Calculated properties

hexagonal Pt2B [#194], F(B) defect, 1 in every 8 substituted by HSE06 -> energy of substitution 1.64 eV
cubic ZrFeCo4 [#216], Fe(Co)× defect, 24-atom host supercell, chemical potentials taken from the elemental phases by r2SCAN -> E_form 0.03 eV
orthorhombic PtPdAl [#62], Hg(Al) defect, 1 in every 8 substituted by SG4 -> energy of substitution 2.60 eV
monoclinic Mg3Cd3S4Te2 [#6] by r2SCAN -> cell parameter a 7.310 angstrom, lattice constant b 4.259 angstrom, c lattice constant 10.43 angstrom
orthorhombic SnGeS2Se2 [#16] by LDA -> effective mass of electrons 0.42 m_e
tetragonal HfTaSi [#129], (100) surface, 11.3-Å-thick slab by rev-vdW-DF2 -> D(E) averaged from about 0.2 eV below to about 0.2 eV above E_F 0.724 states/eV per atom
monoclinic Ni2Al5 [#15], (001) surface, 9.9-Å-thick slab by HSE06 -> computed band gap 0.00 eV
monoclinic AlGa3NPAs2 [#8] by r2SCAN -> shear sound speed (polycrystalline) 3.486 km/s, Θ_D (elastic) 434.2 K
monoclinic CdZn5S6 [#8], V(Zn)× defect (site 4 of 5), 24-atom supercell by PBEsol+D3(BJ) (remark: doubtful: the moment doesn't fit the electron count, so bands are partly filled on this k-mesh) -> M_tot per cell 1.358 μB, maximum site-projected spin moment 0.182 μB
Mg2ZnO3, film with its surfaces parallel to the (001) planes, t_film ≈ 13 Å, surface ∥ parent {100}_cubic by r2SCAN -> computed band gap 2.09 eV
tetragonal ScCuOS [#129], (100) surface, 12.6-Å-thick slab by LDA -> surface energy σ 1.16 J/m^2
trigonal MgYPt2Si2 [#164], (11-20) surface, 4.2-Å-thick slab by r²SCAN+SOC -> surface energy σ 1.46 J/m^2
tetragonal MgGa2 [#139] by GAM (remark: without LO-TO splitting) -> highest optical phonon frequency at Γ 236 cm-1
PdAl3 [Pnma], neutral Al vacancy (site 1 of 2), 32-atom cell by r2SCAN -> average outward relaxation of the first-neighbor shell around the defect -0.014 angstrom, greatest distance moved by any host atom 0.150 angstrom
hexagonal MgLu2B6 [#191] by r²SCAN+SOC -> D(E) averaged from about 0.4 eV below to about 0.4 eV above E_F 0.226 states/eV per atom
tetragonal ScAgTe2 [#113], (001) surface, 13.7-Å-thick slab by r2SCAN -> ionization energy 5.29 eV
orthorhombic Pt2NiCu5 [#55], Cu(Ni)× defect, 32-atom supercell by vdW-DF2 -> D(E) averaged from about 0.4 eV below to about 0.4 eV above E_F 0.634 states/eV per atom
tetragonal Ba3Mg2 [#123], (101) surface, 12.6-Å-thick slab by PET-OMAD-S (machine-learned potential) -> surface energy σ 0.37 J/m^2
rhombohedral Zr6CrN7 [#166], Cr(Zr)× defect (site 3 of 3), 42-atom supercell by HSE12s (remark: doubtful) -> M_tot per cell 10.26 μB
Co5Pt6Cu, film with its surfaces parallel to the (010) planes, ~11 Å thick ({110} of the parent tetragonal lattice), outermost Co replaced by Ni by HSE06 (remark: doubtful: the cells may be in different spin or electronic states, so their differences needn't come from the stated change) -> D(E) averaged from about 0.2 eV below to about 0.2 eV above E_F 0.279 states/eV per atom, degree of spin polarisation around E_F -15.51 %, maximum site-projected spin moment 2.445 μB
rhombohedral SrPdF6 [#166], (11-20) surface, 14.5-Å-thick slab by r2SCAN -> E_vac − E_CBM 6.67 eV
tetragonal HfTiCoIn [#99] by PET-OMat-S (machine-learned potential) -> polycrystalline shear modulus in the Voigt-Reuss-Hill approximation 23.98 GPa, modulus of elasticity (Hill average) 67.24 GPa, elastic stiffness coefficient c11 160.8 GPa, elastic stiffness coefficient c12 79.43 GPa, elastic stiffness coefficient c13 106.4 GPa, elastic stiffness coefficient c33 125.4 GPa
triclinic Ga2PSb [#1] by r²SCAN+SOC -> computed maximum gap around the Fermi energy 0.624 eV, computed HOMO-LUMO gap 0.624 eV
geikielite (magnesium titanate) [#148] by DD-r²SCANH -> computed maximum gap around the Fermi energy 5.958 eV, computed HOMO-LUMO gap 5.958 eV [observed: band gap 3.7 eV (298 K)]